DFT results

SevenNet-0 (machine-learned potential) gives the ordered In0.8Al0.2P0.6Sb0.4 (010) surface (space group R3m) (4.3 Å thick film) a γ_surf of 0.36 J/m2.

As measured, Ag2O (Pn-3m) has a formation enthalpy of -31.1 kJ/mol (298.15 K). r²SCAN predicts that cubic silver oxide (space group Pn-3m) has an E_form of -0.15 eV per atom.

When undoped SrTiO3 (Pm-3m) is measured, the band gap is 3.2 eV (298 K). AM05 predicts that niobium replacing titanium (NbTi) in strontium titanate (space group Amm2) (doped with 16.7% niobium) has a theoretical largest energy gap near the Fermi level of 1.959 eV and a theoretical HOMO-LUMO energy gap ΔE_HL of 0.000 eV.

GGA-PBE gives the TaSi2C2Sn (11-20) surface (space group P3m1) (6.2 Å thick film) an E_vac − E_CBM of 4.60 eV.